We ran transition-state theory on rev-vdW-DF2//r2SCAN+rVV10 (no better than guessing on published processes) on the initial uptake of bis(acetylacetonato)dicarbonylruthenium after the inhibitor aniline (100 Pa; a layer with a one-molecule gap in each cell wherever it stays) on bare Ru(0001) surface relative to amorphous SiO2 with 4.1 OH nm⁻² (p_precursor = 10 Pa) (remark: this method missed its lab check on sticking probabilities; first steps on ideal surfaces, not a film's selectivity; one patch of a glass that a learned potential made; the slab has a lower form; this approach missed its lab check on selectivity; uptake on Ru(0001) may be too high; uptake on SiO2 is rough) and found that its log10 of the ratio of the uptake rate on Ru(0001) to that on SiO2 at 250 °C is 11.5 and its log10 of the ratio of the uptake rate on Ru(0001) to that on SiO2 at 350 °C is 10.0.